Q: What does transition-state theory on rev-vdW-DF2//r²SCAN+rVV10 give for the reaction HfCp(NMe2)3 → C11H22HfN3* + H* (by C-H scission; HfCp(NMe2)3 = (cyclopentadienyl)tris(dimethylamido)hafnium) at a full inhibitor layer of butylphosphonic acid (bound by BuPO3H2 → PC4H10O3* + ½ H2; 5.7 per nm²), less one molecule per cell, on bare Ru(0001) (1.57 nm² cell, gas at 10 Pa) (remark: not checked against measurements; from a constrained structure, not a true saddle; the final products' energy is unknown; the reference layer relaxed to a lower form; with estimated vibrations)?
A: The log10(r_net / s⁻¹) per site at 150 °C, competing reactions neglected is -62.9, the log10(r_net / s⁻¹) per site at 250 °C, competing reactions neglected is -52.2 and the log10(r_net / s⁻¹) per site at 350 °C, competing reactions neglected is -44.9.

Q: What does r²SCAN+rVV10 give for the reaction Cl(g) → Cl(surface) on initially bare Pt(111), after adsorbing 7.5 Cl per nm² (0.80 nm² cell) (remark: this method missed its lab check; r2SCAN+rVV10's magnetism here may be an artefact)?
A: The mean energy of reaction for building up this coverage from zero is -2.81 eV.

Task: estimate the r²SCAN+rVV10 result for Co(acac)3 on α-Al2O3(0001) bearing 15.3 nm⁻² bridging OH (coverage 0.73 per nm², intact) (remark: not checked against measurements).
Answer: E_slab+ads − E_slab − E_ads,free -0.92 eV

Q: What does r²SCAN+rVV10 give for the reaction O-H* + Al(iBu)3 → O-Al(iBu)2* + isobutane (Al(iBu)3 = triisobutylaluminium) on a-SiO2 slab with 4.1 surface OH per nm² (1.45 nm² cell) (remark: this method missed its lab check on barriers; one patch of a glass that a learned potential made; the reference surface relaxed to a lower form; the slab has a lower form)?
A: The transition-state energy relative to the separated reactants is -1.11 eV.

Task: estimate the transition-state theory on r²SCAN+rVV10 result for the reaction O-H* + MoCl5 → O-MoCl4* + HCl on a-Ta2O5 slab with 4.7 surface OH per nm² (1.27 nm² cell, gas at 10 Pa) (remark: this method missed its lab check on sticking probabilities; a higher saddle may lie on the way; includes a surface proton's move; one patch of a glass that a learned potential made; other bonds change too; the slab has a lower form; with estimated vibrations).
Answer: Arrhenius activation energy for reaction from the adsorbed state (250 °C) 0.42 eV, log₁₀ of the Arrhenius prefactor for the surface reaction starting from the adsorbed state, in s⁻¹, at 250 °C 14.0 and base-10 logarithm of the unimolecular rate constant from the adsorbed state in s⁻¹ at 250 °C 10.0

Task: estimate the r2SCAN result for the coherent interface of Cu(111) with Ru(0001) (matched at 1:1 surface cells, rotated by 0°, Ru strained by -6.5% and -6.5%) (remark: this method missed its lab check; an idealized interface; the partner is strained, as a thick film wouldn't be; a lower structure may exist; the partner has distorted).
Answer: W_adh 3.60 J/m2

Task: estimate the PBE0-D3(BJ)//ωB97X-D3(BJ) result for the gas-phase dissociative electron attachment e⁻ + Ti(NEtMe)4 → Ti(NEtMe)3 + NEtMe⁻ (remark: not checked against measurements).
Answer: minimum energy thermochemically required for the reaction at 0 K 2.76 eV

Task: estimate the LDA result for Gd-substituted Pbca Hf0.5Zr0.5O2 (antipolar orthorhombic), Gd/(all cations) = 6.25%, compensating O vacancy site fraction = 1.56% (stress-free, one quasi-random Hf15Zr15Gd2O63 cell) (remark: not checked against measurements).
Answer: min(apc, bpc, cpc) 4.987 Å, intermediate edge length of the pseudocubic cell 5.047 Å and longest pseudocubic axis 5.209 Å

Q: What does HISS give for an O vacancy near the interface of amorphous Al2O3 on amorphous InGaZnO4 (3.9 Å into the amorphous InGaZnO4 from interface 2, at a site bonded to 3 Ga + 1 Zn) (remark: one site in one model; one charge is only metastable; the glass itself may hold the carrier; not converged with the cell's size; an unsure charge correction; a lower structure may be missing; the same calculation in HSE06 missed its lab check)?
A: The E(+2/+1) − EV, with EV of amorphous InGaZnO4 is 4.46 eV and the E(+2/0) − EV, with EV of amorphous InGaZnO4 is 3.86 eV.

Task: estimate the ωB97M-V//r²SCAN+rVV10 result for H2O adsorbed on a full inhibitor layer of (dimethylamino)trimethylsilane (bound by SiMe3(NMe2) + H* → SiC3H9* + C2H7N; 3.4 per nm²) on a-TiO2 slab with 4.1 surface OH per nm² (1.46 nm² cell) (remark: r2SCAN+rVV10 missed its lab check on layers' densities and losses; one patch of a glass that a learned potential made).
Answer: molecular E_ads, negative for exothermic adsorption -0.43 eV

Task: estimate the HISS result for a Si vacancy near the interface of SiO2 on 4H-SiC(11-20) (2.2 Å into the 4H-SiC from interface 2, at a site bonded to 4 C) (remark: one site in one model; the defect moves or rebonds away from this site; includes a wider rearrangement of the stack; the same calculation in HSE06 missed its lab check).
Answer: effective correlation energy U_eff at charge state +1 1.62 eV, effective correlation energy U_eff at charge state 0 -0.60 eV and effective correlation energy U_eff at charge state -1 1.35 eV

Q: What does r²SCAN + Boltzmann transport with a constant mean free path give for RhZrGe (Pnma) (r2SCAN structure, axes b < a < c) (remark: not checked against measurements)?
A: The relative resistivity change in a transverse magnetic field (orbital effect, averaged over three axes, B times mean free path of 100 T nm) is 1.1 %, the relative resistivity change in a transverse magnetic field (orbital effect, averaged over three axes, B times mean free path of 1000 T nm) is 29 %, the longitudinal orbital magnetoresistance Δρ/ρ at Bℓ = 100 T nm, averaged over three axes is 0.41 % and the longitudinal orbital magnetoresistance Δρ/ρ at Bℓ = 1000 T nm, averaged over three axes is 13 %.

Task: estimate the DD-RSH-CAM result for Zr on B's site in Al7BN8 (Cm) (an ordered alloy) (remark: the carriers may be the host's own; a charge may not be stable; this method missed its lab check).
Answer: lower limit of the stable charge states -2 e

Q: What does B3LYP-D4/C-PCM give for the third transition state in the aqueous cleavage of the Si-Ge bond of Si(GeH3)(OH)2-GeH3 (a cluster model of SiGe) by HF2⁻ with NH4⁺ (3 further explicit waters, etchant at 1 mol/L, its parts already together, associative path; at this point: 3 H transfers)?
A: The r(Si–Ge_leaving) is 4.081 Å and the magnitude of the imaginary vibrational frequency is 1322 cm^-1.

Q: What does DD-PBE0 give for F_i in a-In-Zn-O (In:Zn = 1:3) (at a site where it rests at charge -1 as a fluoride ion, with F bonded to In at 2.27 Å, Zn at 2.31 Å, Zn at 2.34 Å, In at 2.39 Å, Fermi level at the conduction band minimum, against ½F2) (remark: a learned potential made the glass; not checked against measurements; one site in one model)?
A: The defect formation energy E^f[X^q] for q = -1 is -2.88 eV.

Task: estimate the ωB97X-D3(BJ) result for gaseous Hf(NMe2)2(OMe) (name: bis(dimethylamido)(methoxo)hafnium).
Answer: center–ligand internuclear distance R(Hf–N) 2.043 Å, r(Hf-O) 1.935 Å, θ_N-Hf-N 123 deg, smallest N–Hf–O valence angle 117 deg and ∠(N–Hf–O)_max 121 deg